DFT results

At the one-shot HSE06 on r2SCAN+rVV10 orbitals and geometries level, a free-standing (110) slab of tetragonal (P42/nmc) HfO2 with 6 cation layers (indexed using lattice parameters 3.6, 3.6 and 5.2 Å, applied biaxial strain of -3%, nothing adsorbed) (remark: this method missed its lab check; it may have no barrier to the lower form; only metastable; the k-mesh can miss a band edge) shows an IE from the bulk valence band edge (two-face mean) of 9.14 eV.
At the HSE06 level, the point defect P_Ga in gallium(III) arsenide (charge +1, spin 1/2, about C3v symmetry, nucleus: As with 1 P at 2.42 Å and 3 Ga at 2.50 Å, 3.96 Å from the atom with the most spin) shows an arsenic-75 quadrupolar coupling constant CQ of 154 MHz, an electric field gradient asymmetry parameter of 0.00, a spin-up minus spin-down electron count in the atom's Voronoi cell of 0.087 electrons, a spin-up minus spin-down s occupation in the atom's PAW sphere of 0.003 electrons and a PAW-sphere p spin population of the atom of 0.040 electrons.
According to PBE0-D3(BJ), the gas-phase reaction AlMe(NMe2)2 → Al(NMe2)2 + Me has a d(Al-C) to the leaving ligand in the reactant of 1.952 Å, a total Wiberg-Mayer bond order to the dissociating ligand of 0.84, a relaxed bond force constant k_relaxed for the bond that dissociates of 232 N/m, a q_Bader(leaving ligand) in the reactant of -0.75 e and an unrelaxed electronic dissociation energy of 393 kJ mol⁻¹.
At the rev-vdW-DF2 level, substrate-free 1L 2H-WS2 with one Co adatom (remark: not checked against measurements) shows an E_f^0 referenced to hcp cobalt of 2.66 eV.
At the r2SCAN on r2SCAN+rVV10 geometries level, a surface Rh atom (bonded to 9 Rh, and to Al of the adsorbate; level with the adsorbate-free surface's top heavy atom) beside intact adsorbed AlMe2Cl on bare (111)-oriented rhodium surface (coverage 1.01 × 10¹⁴ cm⁻²) (remark: partly dissociated, with a bond stretched by over 18%; at best metastable, as a reacted form is lower) shows a net Bader charge of the rhodium atom in the ground state of -0.47 e and an atoms-in-molecules (AIM) charge on Rh with the core vacancy present and its charge counted of -0.50 e.
According to LAK on r2SCAN geometries, a Zn atom (bonded to 4 O; 3.98 Å from the defect) at an O vacancy (charge 0; the missing O was bonded to 2 In and 2 Zn; nearest metals Zn at 1.6 Å, In at 2.0 Å, Zn at 2.1 Å, In at 2.3 Å and Zn at 3.4 Å) in amorphous In-Zn oxide (In:Zn = 1:1) (remark: such values missed their lab check; a learned potential made the glass; it may ionize in a larger cell) has a ⁶⁷Zn quadrupolar coupling constant C_Q of -24.4 MHz.
At the optB88-vdW//rev-vdW-DF2 level, the reaction Ir(MeCp)(cod)* → Ir(cod)* + (MeCp)* on Ir(111) (cod: 1,5-cyclooctadiene) (remark: this method puts whole depositions too far uphill) shows a ΔE_rxn (species adsorbed separately) of -2.74 eV.
At the RPBE//rev-vdW-DF2 level, NH adsorbed on Si-terminated NbSi2(10-12) (remark: the same calculation in rev-vdW-DF2 missed its lab check; the surface itself rearranges) shows an E_form using NH3 gas and H2 gas as references of -0.51 eV.
According to r2SCAN + one-dimensional multiphonon theory with HSE06 coupling, the point defect Pt_Hf in hafnium zirconate (Pc) (total spin moment of 1 μB in the -1 charge state and 0 μB in the -2 charge state, with a metastable structure in the -1 charge state) (remark: such values missed their lab check badly, and real capture can be far faster) has a direct non-radiative multiphonon capture cross-section for electrons at room temperature, defect initially in charge state -1 of 1.1e-23 cm².
At the r2SCAN on r2SCAN+rVV10 geometries level, one He atom in amorphous SiO2 (at one cell's bottleneck, in a ring of 9 Si and 9 O atoms, centred 2.63 Å from the nearest atom of the undisturbed glass, closest contact He to O 2.66 Å) (remark: not checked against measurements; a learned potential made the glass) shows a percolation barrier for permeation through the glass, measured from the free gas of 0.05 eV and a migration energy Em (deepest site to the peak of the lowest-barrier path across the glass) of 0.05 eV.
At the scalar-relativistic CCSD(T) level, a single gas-phase pair of neutral P and Sn atoms (lowest electronic state found, relative to the separated-atom limit) (remark: not checked against measurements) shows an interaction energy at a separation of 2 Å of -1.691 eV and an interaction energy at a separation of 2.2 Å of -2.451 eV.
According to HSE06, the point defect N_i in gallium(III) phosphide (in the lowest-energy configuration along its migration path) (remark: not checked against measurements) has a V_rel (q = -1, EF = VBM) of 9.9 Å3 and a relaxation volume at charge -1, Fermi level at the bottom of the conduction band of 13.1 Å3.